First-principles data

We ran r2SCAN on r2SCAN+rVV10 geometries on a C atom (in C2H6Ga; bonded to 3 H and Ga; one of 2 alike) of reacted GaMe3 (split into C2H6Ga (on O) and CH3 (on Si)) on dehydrated a-SiO₂ surface carrying free OH groups (1.4 per nm²) alongside strained, exposed Si atoms (adsorbed at a surface density of 0.69 × 10¹⁴ per cm²) (remark: one small patch, and a learned potential made the glass; the surface is metastable, as it has a lower form; other products may be lower) and found that its ground-state q_Bader(C) is -0.40 e, its q_Bader(C) with the core hole (hole charge included) is -1.23 e, its number of electrons gained by the adsorbate on core-hole formation from Bader analysis, which overestimates the charge transfer is 0.11 and its initial-state C 1s CLS range over like atoms (max − min) is 0.14 eV.
We ran r2SCAN on r2SCAN+rVV10 geometries on a C atom (bonded to 4 C) of intact adsorbed tBuCOOH on hydroxylated monoclinic HfO2(-111), with 2.3 terminal OH and 2.3 bridging OH per nm² (coverage 0.76 per nm²) (remark: at best metastable, as a reacted form is lower) and found that its ground-state q_Bader(C) is 0.09 e, its q_Bader(C) with the core hole (hole charge included) is -0.99 e and its number of electrons gained by the adsorbate on core-hole formation from Bader analysis, which overestimates the charge transfer is 0.11.
When a C atom (bonded to 3 H and C; C-C 1.49 Å) of intact adsorbed acetone on pristine α-Al₂O₃(0001) (adsorbed at a surface density of 0.73 × 10¹⁴ per cm²) is calculated with r2SCAN on r2SCAN+rVV10 geometries, the ground-state q_Bader(C) is 0.03 e.
When a C atom (in C5H2F6O2; bonded to 2 C and O) of reacted hexafluoroacetylacetone (enol) (inserted into a surface Si-Si bond) on OH/H-terminated Si(100)-(2×1) (one of each per dimer, all OH on the same side of the dimer row) (adsorbed at a surface density of 0.85 × 10¹⁴ per cm²) is calculated with r2SCAN on r2SCAN+rVV10 geometries (remark: other products may be lower; less sure, as electrons probably drifted into a level that the hole pulls down), the q_Bader(C) with the core hole (hole charge included) is -0.56 e and the number of electrons gained by the adsorbate on core-hole formation from Bader analysis, which overestimates the charge transfer is 0.24.
We ran r2SCAN on r2SCAN+rVV10 geometries on a C atom (in C6H13S; bonded to 3 H and C) of reacted HexSH (split into C6H13S (on Mo) and H (on Mo)) on 0.5 ML O(3-fold hollow)/Mo(110)-(2×1) (adsorbed at a surface density of 0.89 × 10¹⁴ per cm²) (remark: other products may be lower; the hole is probably overscreened in this small cell) and found that its q_Bader(C) with the core hole (hole charge included) is -1.12 e and its number of electrons gained by the adsorbate on core-hole formation from Bader analysis, which overestimates the charge transfer is 0.27.
We ran DFT (r2SCAN) on a nearest-neighbor C_O–F_O pair in monoclinic HZO (HfZrO₄) in No. 7 (polar orthorhombic phase, Hf and Zr in alternate (001) planes, charge -1, on the O site with 2 Hf at 2.12 to 2.24 Å and 2 Zr at 2.15 to 2.26 Å and the O site with 2 Zr at 2.03 to 2.16 Å and 1 Hf at 2.13 Å, atom: C with 2 Zr at 2.10 to 2.15 Å, 2 Hf at 2.11 to 2.15 Å, 1 F at 2.59 Å and 2 O at 2.64 to 2.66 Å, part of the defect) and found that its C Bader charge q (ground state) is -1.78 e.
When a nearest-neighbor Mg_Si–Hᵢ pair in 4H-silicon carbide in No. 186 (4H polytype, charge -1, on the Si site with 4 C at 1.88 to 1.89 Å, atom: C with 3 Si at 1.80 to 1.83 Å and 1 Mg at 2.00 Å, 2.0 Å from the defect) is calculated with DFT (r2SCAN), the C Bader charge q (ground state) is -2.77 e and the change in C Bader charge relative to the perfect crystal is -0.04 e.
When a C atom (in C12H10Mo; bonded to 2 C and Mo, and to 2 Ru of the surface; one of 2 alike) of reacted Mo(C6H6)2 (split into C12H10Mo (on Ru) and 2 × H (on Ru)) on bare Ru(0001) (coverage 0.99 per nm²) is calculated with r2SCAN on r2SCAN+rVV10 geometries (remark: other products may be lower), the ground-state q_Bader(C) is -0.28 e, the q_Bader(C) with the core hole (hole charge included) is -1.19 e, the number of electrons gained by the adsorbate on core-hole formation from Bader analysis, which overestimates the charge transfer is 1.00 and the initial-state C 1s CLS range over like atoms (max − min) is 0.07 eV.
When a C atom (bonded to H, N and C; one of 2 alike) of intact adsorbed pyridine on amorphous InGaZnO4 with 6.9 OH per nm² (coverage 0.86 per nm²) is calculated with r2SCAN on r2SCAN+rVV10 geometries (remark: one small patch, and a learned potential made the glass; the surface is metastable, as it has a lower form; a bond of the surface opens), the ground-state q_Bader(C) is 0.53 e, the q_Bader(C) with the core hole (hole charge included) is -0.74 e and the number of electrons gained by the adsorbate on core-hole formation from Bader analysis, which overestimates the charge transfer is 0.15.
We ran r2SCAN on r2SCAN+rVV10 geometries on a C atom (bonded to 2 C and N) of intact adsorbed aniline on bare CoSi2(111), ending in a Si-Co-Si trilayer (coverage 0.91 per nm²) and found that its ground-state q_Bader(C) is 0.18 e, its q_Bader(C) with the core hole (hole charge included) is -0.90 e and its number of electrons gained by the adsorbate on core-hole formation from Bader analysis, which overestimates the charge transfer is 0.61.
When a C atom (bonded to H, 2 C and Zr; one of 5 alike) of intact adsorbed ZrCp(NMe2)3 on bare Rh(111) (coverage 1.01 per nm²) is calculated with r2SCAN on r2SCAN+rVV10 geometries, the ground-state q_Bader(C) is -0.18 e and the initial-state C 1s CLS range over like atoms (max − min) is 0.10 eV.
We ran r2SCAN on r2SCAN+rVV10 geometries on a C atom (in C2H5Zn; bonded to 2 H, C and Zn, and to Si of the surface) of reacted ZnEt2 (split into C2H5Zn (on N and Si) and C2H5 (on Si)) on pristine β-Si₃N₄(0001) (adsorbed at a surface density of 0.67 × 10¹⁴ per cm²) (remark: the surface is metastable, as it has a lower form; other products may be lower) and found that its ground-state q_Bader(C) is -0.65 e, its q_Bader(C) with the core hole (hole charge included) is -1.32 e and its number of electrons gained by the adsorbate on core-hole formation from Bader analysis, which overestimates the charge transfer is 0.34.